Within MS0, Re in #194 is found to have an electronic DOS in a window of about ±0.2 eV centered on the Fermi energy of 0.678 states/eV per atom and a ⟨v_F⟩ of 5.551 10⁵ m/s.
Zr₃W₂N₅ in #187 (same cell size and shape as W₂Mo₃N₅) was studied in SCAN, where its electronic DOS in a window of about ±0.2 eV centered on the Fermi energy equals 0.209 states/eV per atom.
LuCuP2 in P4/nmm was studied in optB86b-vdW, where its electronic DOS in a window of about ±0.2 eV centered on the Fermi energy equals 0.232 states/eV per atom.
Within PBEsol+SOC, UAs in #225 is found to have an electronic DOS in a window of about ±0.2 eV centered on the Fermi energy of 3.224 states/eV per atom, a largest local magnetic moment (spin contribution) of 1.562 Bohr magnetons and a maximum absolute local orbital moment of 2.395 Bohr magnetons. Experimentally, it has an ordered moment of 1.93 μB (rock-salt, for U, antiferromagnetic phase between 66 and 128 K, neutron diffraction).
Within rev-vdW-DF2, TaZrHfS₆ in #156 (at a pressure of 0.5 GPa) is found to have an electronic DOS in a window of about ±0.2 eV centered on the Fermi energy of 0.300 states/eV per atom.
Ba3Au4In2 in C2/m (-2.4% uniaxial strain along [010]) was studied in DFT (r2SCAN), where its electronic DOS in a window of about ±0.2 eV centered on the Fermi energy equals 0.589 states/eV per atom, its strain energy equals 1.237 meV per atom and its longitudinal stress in uniaxial tension (+) or compression (−) equals -0.467 GPa.
Within DFT-LDA, AlCu₂Au in #123 is found to have an electronic DOS in a window of about ±0.2 eV centered on the Fermi energy of 0.300 states/eV per atom and a ⟨v_F⟩ of 10.91 10⁵ m/s.
Within DFT (PBEsol), MnPt₄Al₅ in #123 is found to have an electronic DOS in a window of about ±0.2 eV centered on the Fermi energy of 0.486 states/eV per atom, a near-E_F spin polarization of -10.90 %, a Hill-averaged shear modulus G_H of 33.45 GPa, a VRH-averaged elastic modulus E of 94.70 GPa, a single-crystal elastic constant C11 of 200.3 GPa and a single-crystal elastic constant C12 of 192.2 GPa.